DFT results

r2SCAN+rVV10 with dielectric-dependent hybrid r2SCAN band edges gives a tetragonal MgSiAs₂(101)/tetragonal ZnSnP₂(101) junction, lattice match 2 (remark: not checked against measurements) a VBO (MgSiAs₂ − ZnSnP₂) of -0.25 eV and a CBO (MgSiAs₂ − ZnSnP₂) of -0.05 eV.
r2SCAN+rVV10 with HSE06 band edges gives Cmc21 SrBi2Ta2O9(100) on Fd-3m C(100) a VBO (SrBi₂Ta₂O₉ − C) of -1.39 eV and a CBO (SrBi₂Ta₂O₉ − C) of -2.95 eV.
r2SCAN+rVV10 with HSE06 band edges predicts that a cubic Bi₂Sn₂O₇(110)/pyrochlore Gd₂Ti₂O₇(110) junction (remark: 4f levels left out) has a VBO (Bi₂Sn₂O₇ − Gd₂Ti₂O₇) of 0.36 eV and a CBO (Bi₂Sn₂O₇ − Gd₂Ti₂O₇) of -0.76 eV.
r2SCAN+rVV10 with HSE06 band edges gives a tetragonal Sr₂ZnN₂(001)/antiperovskite Sr₃BiN(100) junction (remark: this method missed its lab check) a VBO (Sr₂ZnN₂ − Sr₃BiN) of -0.47 eV.
r2SCAN+rVV10 with HSE06 band edges gives a hexagonal MoSe₂(0001)/rhombohedral Bi₂Te₃(0001) junction a VBO (MoSe₂ − Bi₂Te₃) of -0.06 eV and a CBO (MoSe₂ − Bi₂Te₃) of 1.25 eV.
r2SCAN+rVV10 with HSE06 band edges gives a cubic CdSe(110)/zinc-blende ZnTe(110) junction (remark: this method missed its lab check) a VBO (CdSe − ZnTe) of -0.74 eV. Experiment gives the interface of ZnTe with CdSe a valence band offset of 0.64 eV (in size).
r2SCAN+rVV10 with HSE06 band edges predicts that a tetragonal BaTiO₃(100)/cubic SnF₃(100) junction has a VBO (BaTiO₃ − SnF₃) of -0.89 eV and a CBO (BaTiO₃ − SnF₃) of -1.57 eV.
r2SCAN+rVV10 with HSE06 band edges predicts that a rhombohedral GeTe(112̄0)/trigonal ZrSe₂(0001) junction (remark: this method missed its lab check) has a VBO (GeTe − ZrSe₂) of 0.67 eV.
r2SCAN+rVV10 with HSE06 band edges predicts that an orthorhombic NiFe₂O₄(100) [spinel (110)]/tetragonal Pb₂ZrTiO₆(100) [perovskite (110)] junction has a VBO (NiFe₂O₄ − Pb₂ZrTiO₆) of 0.53 eV and a CBO (NiFe₂O₄ − Pb₂ZrTiO₆) of -0.07 eV.
r2SCAN+rVV10 with HSE06 band edges predicts that a tetragonal Bi₂OS₂(001)/monoclinic InGa₃N₄(010) [wurtzite (11-20)] junction has a VBO (Bi₂OS₂ − InGa₃N₄) of 0.71 eV and a CBO (Bi₂OS₂ − InGa₃N₄) of -0.81 eV.
r2SCAN+rVV10 with HSE06 band edges predicts that a zinc-blende ZnTe(100)/orthorhombic LaAsTe(101) junction (remark: this method missed its lab check) has a VBO (ZnTe − LaAsTe) of -0.13 eV.
r2SCAN+rVV10 with HSE06 band edges predicts that a pyrite-type PtAs₂(100)/cubic GaSb(100) junction has a VBO (PtAs₂ − GaSb) of -0.12 eV.